Computed values

Rb2NaNpCl6 in P2_1/c, no. 14 by r²SCAN+U → EFG Vzz (Rb) -1.41 ×10²¹ V/m², (Vxx − Vyy)/Vzz at the Rb site 0.37, size of the Rb NMR quadrupolar coupling CQ 4.57 MHz, max. NQR freq. (Rb) 2.33 MHz, EFG Vzz (Na) -0.133 ×10²¹ V/m², (Vxx − Vyy)/Vzz at the Na site 0.79
BaMn2As2 in I4/mmm by r2SCAN → EFG Vzz (Ba) -3.21 ×10²¹ V/m², (Vxx − Vyy)/Vzz at the Ba site 0.00, size of the Ba NMR quadrupolar coupling CQ 18.3 MHz, max. NQR freq. (Ba) 9.15 MHz, EFG Vzz (Mn) 2.22 ×10²¹ V/m², (Vxx − Vyy)/Vzz at the Mn site 0.00
Fr4H2S in I-42d, no. 122 by r²SCAN+rVV10 → EFG Vzz (S) 0.53 ×10²¹ V/m², (Vxx − Vyy)/Vzz at the S site 0.00, size of the S NMR quadrupolar coupling CQ 0.888 MHz, max. NQR freq. (S) 0.444 MHz
Tl2Ag2TiSe4 in C222 by r²SCAN+rVV10 → EFG Vzz (Tl) 8.22 ×10²¹ V/m², (Vxx − Vyy)/Vzz at the Tl site 0.61, EFG Vzz (Ti) -1.33 ×10²¹ V/m², (Vxx − Vyy)/Vzz at the Ti site 0.06, size of the Ti NMR quadrupolar coupling CQ 7.92 MHz, max. NQR freq. (Ti) 1.70 MHz
YNi2Al2 in I4/mmm, no. 139 by r2SCAN → EFG Vzz (Al) -0.40 ×10²¹ V/m², (Vxx − Vyy)/Vzz at the Al site 0.00, size of the Al NMR quadrupolar coupling CQ 1.41 MHz, max. NQR freq. (Al) 0.423 MHz
VCu2 in P6/mmm by r2SCAN → EFG Vzz (V) -2.42 ×10²¹ V/m², (Vxx − Vyy)/Vzz at the V site 0.00, size of the V NMR quadrupolar coupling CQ 3.05 MHz, max. NQR freq. (V) 0.653 MHz, EFG Vzz (Cu) 1.64 ×10²¹ V/m², (Vxx − Vyy)/Vzz at the Cu site 0.00
UCoSiC in P4/nmm by r2SCAN → EFG Vzz (Co) -1.33 ×10²¹ V/m², (Vxx − Vyy)/Vzz at the Co site 0.19, size of the Co NMR quadrupolar coupling CQ 13.5 MHz, max. NQR freq. (Co) 2.88 MHz, EFG Vzz (Si) -0.61 ×10²¹ V/m², (Vxx − Vyy)/Vzz at the Si site 0.51
ordered Ba0.5Ca0.5AgIn in P-3m1, no. 164 by r2SCAN → EFG Vzz (Ba) -5.83 ×10²¹ V/m², (Vxx − Vyy)/Vzz at the Ba site 0.00, size of the Ba NMR quadrupolar coupling CQ 33.3 MHz, max. NQR freq. (Ba) 16.6 MHz, EFG Vzz (Ca) 1.36 ×10²¹ V/m², (Vxx − Vyy)/Vzz at the Ca site 0.00
MnGa2O4 in I-4, no. 82 by r²SCAN+U → EFG Vzz (Mn) 5.53 ×10²¹ V/m², (Vxx − Vyy)/Vzz at the Mn site 0.00, size of the Mn NMR quadrupolar coupling CQ 44.2 MHz, max. NQR freq. (Mn) 13.2 MHz, EFG Vzz (O) -7.63 ×10²¹ V/m², (Vxx − Vyy)/Vzz at the O site 0.67
SrCuScTe3 in P2_1/m, no. 11 by r²SCAN+rVV10 → EFG Vzz (Sr) 1.66 ×10²¹ V/m², (Vxx − Vyy)/Vzz at the Sr site 0.98, size of the Sr NMR quadrupolar coupling CQ 12.3 MHz, max. NQR freq. (Sr) 1.88 MHz, EFG Vzz (Cu) 1.27 ×10²¹ V/m², (Vxx − Vyy)/Vzz at the Cu site 0.31
Mg2HfCo9 in R-3m, no. 166 by r2SCAN → EFG Vzz (Mg) 0.09 ×10²¹ V/m², (Vxx − Vyy)/Vzz at the Mg site 0.00, size of the Mg NMR quadrupolar coupling CQ 0.439 MHz, max. NQR freq. (Mg) 0.132 MHz, EFG Vzz (Hf) 24.1 ×10²¹ V/m², (Vxx − Vyy)/Vzz at the Hf site 0.00
Rb3Ca2PaO6 in C2/m, no. 12 by r2SCAN → EFG Vzz (Ca) 3.02 ×10²¹ V/m², (Vxx − Vyy)/Vzz at the Ca site 0.08, size of the Ca NMR quadrupolar coupling CQ 2.98 MHz, max. NQR freq. (Ca) 0.639 MHz, EFG Vzz (Pa) 41.5 ×10²¹ V/m², (Vxx − Vyy)/Vzz at the Pa site 0.04